First-principles data

Calculations on a C atom (bonded to H, O and 2 C) of intact adsorbed iPrOH on bare (111) surface of cubic bixbyite In2O3 (surface concentration Γ = 0.56 nm⁻²) with PBEsol ΔSCF on r2SCAN+rVV10 geometries yield a C 1s binding energy (referenced to the vacuum level of the adsorbate-free surface, calibrated to one measured line) of 292.06 eV.
With transition-state theory with Eckart tunneling on PBE0-D3(BJ)//ωB97X-D3(BJ), we obtain for the gas-phase ligand exchange SiCl2(CH3)2 + Al(CH3)3 → SiCl(CH3)3 + Al(CH3)2Cl (remark: not checked against measurements) a log10 of the bimolecular rate constant in cm³/(molecule·s) at 100 °C (high-pressure limit) of -27.4, a log10 of the bimolecular rate constant in cm³/(molecule·s) at 200 °C (high-pressure limit) of -24.9, a log10 of the bimolecular rate constant in cm³/(molecule·s) at 300 °C (high-pressure limit) of -23.2 and a log10 of the bimolecular rate constant in cm³/(molecule·s) at 400 °C (high-pressure limit) of -22.0.